Computed values

Task: estimate the r²SCAN on HSE06 geometries result for the Ti interstitial (Ti_i) in 4H-carborundum (4H stacking, roughly C3v configuration with charge +2 and electron spin 1).
Answer: total carbon spin population 0.55 electrons, total silicon spin population 0.36 electrons and total titanium spin population 1.09 electrons